With r²SCAN, we obtain for a free-standing 2D crystal of ZrAsBr (180°-twisted bilayer, As-on-As stacking) (remark: doubtful) an electron affinity of 3.55 eV. Experiment gives CoPd (phase not stated) a saturation moment per atom of 1.16 μB. With GGA-PBEsol, we obtain for CoPd (R-3m) (1 + 1 superlattice) a net magnetic moment of 1.07 μB/atom. With LDA, we obtain for a free-standing 2D crystal of InTe (bilayer, parallel stacking, Te over In) (remark: doubtful) an ionization energy of 5.17 eV. Calculations on a free-standing 2D crystal of BP (180°-twisted bilayer, B-on-B stacking) with LDA yield a calculated smallest direct gap of 0.408 eV. Calculations on Ge2SSe (#8) with GGA-PBEsol yield a volume of 20.5 Å³/atom. With LDA, we obtain for TiZrSe2S2 (#164) (superlattice period 2 + 2) an elastic constant C33 of 54.30 GPa, an elastic constant C44 of 16.91 GPa, a highest zone-centre vibration of the computed cell of 359.5 cm⁻¹ and a Poisson's ratio (Hill average) of 0.210. Calculations on VHfSiGe (#25) with MACE-MPA-0 (machine-learned potential) (remark: doubtful: it relaxed to a cell whose proportions differ from the given one's by over 8%) yield a bulk modulus of 114 GPa. Calculations on Ni3Co3MoW (#187) (superlattice period 1 + 1) with EAM (force field) yield a volume of 12.0 Å³/atom.